monoclinic SnZnCu₂Te₂Se₂ (C2), (111) surface / r2SCAN / specific surface energy 0.38 J/m2